DFT results

compound & symmetry & case & functional & remark & result & lab value \\
\hline
Ti4CuAl & P4/mmm & +1.5% biaxial strain in the (110) plane & LDA (VWN) & - & density of states within about 0.2 eV of the Fermi level 0.959 states/eV per atom & - \\
Co$_{4}$Al$_{3}$Ge & P4/mmm & at 10 GPa & DFT-r2SCAN & - & density of states within about 0.2 eV of the Fermi level 0.310 states/eV per atom; spin polarisation near the Fermi level 56.29 %; largest spin moment on one atom 0.744 μB & - \\
Nb3W3Mo2 & Cmm2 & +3% uniaxial strain along [100] & DFT-PBEsol & - & density of states within about 0.2 eV of the Fermi level 0.585 states/eV per atom; energy relative to the unstrained cell 14.41 meV/atom; uniaxial stress, positive in tension 9.358 GPa & - \\
YB$_{6}$ & Pm-3m & +2% uniaxial strain along [111] & DFT-PBEsol & - & density of states within about 0.2 eV of the Fermi level 0.120 states/eV per atom; energy relative to the unstrained cell 1.043 meV/atom; uniaxial stress, positive in tension 1.667 GPa & - \\
orthorhombic U & - & - & BEEF-vdW & - & density of states within about 0.2 eV of the Fermi level 2.347 states/eV per atom; mean Fermi velocity 2.533 10⁵ m/s; shear modulus (Hill average) 108.0 GPa; Young's modulus (Hill average) 254.3 GPa; Poisson's ratio (Hill average) 0.178; longitudinal speed of sound in a polycrystal 3.752 km/s & shear modulus = 73.1 GPa (α), Young's modulus = 208 GPa, Poisson's ratio = 0.21 (298 K), longitudinal speed of sound = 3370 m/s, or 3.37 km/s (α) \\
Mo$_{5}$V & C2/m & - & DFT-r2SCAN & - & density of states within about 0.2 eV of the Fermi level 0.515 states/eV per atom & - \\
Hf2TiW3C2 & P3m1 & +2.25% biaxial strain in the (0001) plane, other dimensions held & DFT-PBEsol & - & density of states within about 0.2 eV of the Fermi level 0.996 states/eV per atom; energy relative to the unstrained cell 20.12 meV/atom; mean in-plane stress, positive in tension 9.656 GPa & - \\
Y$_{3}$Sc$_{3}$RhPbSi & P-6 & -3.6% biaxial strain in the (0001) plane & WC & doubtful: the average over energy may be far from the value at the Fermi level itself, and can even change the other way & density of states within about 0.2 eV of the Fermi level 1.048 states/eV per atom & - \\
CoNi$_{4}$Cu$_{3}$ & P2/m & +2% biaxial strain in the (001) plane, other dimensions held & HISS & doubtful: the cells may be in different spin or electronic states, so their differences needn't come from the stated change & density of states within about 0.2 eV of the Fermi level 0.247 states/eV per atom; spin polarisation near the Fermi level -15.51 %; largest spin moment on one atom 2.229 μB; energy relative to the unstrained cell 0.007 meV/atom; mean in-plane stress, positive in tension 3.313 GPa & - \\
HfPd$_{2}$In & P4/mmm & +0.8% biaxial strain in the (001) plane & HSEsol+SOC & - & density of states within about 0.2 eV of the Fermi level 0.352 states/eV per atom; mean Fermi velocity 5.278 10⁵ m/s; energy relative to the unstrained cell 1.572 meV/atom; mean in-plane stress, positive in tension 1.685 GPa & - \\
NpMn$_{2}$ & Fd-3m & - & DFT (LDA) & doubtful & density of states within about 0.2 eV of the Fermi level 2.365 states/eV per atom; largest spin moment on one atom 1.209 μB & NpMn2 (Laves phase, Fd-3m): ordered moment = 0.3 μB (polycrystal, for Np, 5 K, approximate, in applied field, neutron diffraction) \\
LuMg$_{2}$La & Fm-3m & - & DFT-r2SCAN & - & density of states within about 0.2 eV of the Fermi level 1.024 states/eV per atom; mean Fermi velocity 3.269 10⁵ m/s & - \\
Sc2Cu2GeSiSb2 & P-4m2 & - & DFT-r2SCAN & - & density of states within about 0.2 eV of the Fermi level 0.440 states/eV per atom; shear modulus (Hill average) 40.96 GPa; Young's modulus (Hill average) 105.6 GPa; elastic constant C11 149.9 GPa; elastic constant C12 62.31 GPa; elastic constant C13 66.47 GPa & - \\
Fe5Si & P-3m1 & - & DFT-PBEsol & - & density of states within about 0.2 eV of the Fermi level 0.789 states/eV per atom; spin polarisation near the Fermi level -16.50 %; largest spin moment on one atom 2.323 μB & - \\
PdNi$_{2}$InSb & P3m1 & +2% biaxial strain in the (0001) plane & BEEF-vdW & - & density of states within about 0.2 eV of the Fermi level 0.605 states/eV per atom; energy relative to the unstrained cell 9.461 meV/atom; mean in-plane stress, positive in tension 4.340 GPa & - \\
BaRh$_{2}$Sn & P6$_{3}$/mmc & - & r2SCAN+D3(BJ)+SOC & - & density of states within about 0.2 eV of the Fermi level 0.635 states/eV per atom; energy relative to the R-3m structure 3.37 meV/atom & - \\
Sc$_{4}$Sb$_{2}$PSe & P4/mmm & on the lattice of Sc4As2PSe & LDA (VWN) & - & density of states within about 0.2 eV of the Fermi level 0.259 states/eV per atom & - \\
Ta$_{3}$VAu$_{2}$ & P1 & - & vdW-DF3-opt1 & - & density of states within about 0.2 eV of the Fermi level 0.727 states/eV per atom & - \\
PdIn & Pm-3m & -3% biaxial strain in the (111) plane & vdW-DF-cx & - & density of states within about 0.2 eV of the Fermi level 0.341 states/eV per atom; mean Fermi velocity 10.41 10⁵ m/s; energy relative to the unstrained cell 20.28 meV/atom; mean in-plane stress, positive in tension -6.086 GPa & - \\
FeAlSn & I4mm & - & LDA+SOC & - & density of states within about 0.2 eV of the Fermi level 0.371 states/eV per atom; largest spin moment on one atom 1.085 μB; largest orbital moment on one atom, in size 0.043 μB & - \\
Zr$_{4}$FeNiBi$_{2}$ & Pm & - & MS2 & - & density of states within about 0.2 eV of the Fermi level 0.760 states/eV per atom & - \\
SrLaPt$_{2}$P$_{2}$ & P-3m1 & -1% biaxial strain in the (0001) plane & DFT-r2SCAN & - & density of states within about 0.2 eV of the Fermi level 0.220 states/eV per atom; energy relative to the unstrained cell 3.901 meV/atom; mean in-plane stress, positive in tension -2.806 GPa & - \\
Nb$_{2}$Ge & I4/mcm & - & r2SCAN+SOC & - & density of states within about 0.2 eV of the Fermi level 0.635 states/eV per atom & - \\
ZnPbTi$_{4}$N$_{2}$ & P-6m2 & - & DFT (LDA) & - & density of states within about 0.2 eV of the Fermi level 0.594 states/eV per atom & - \\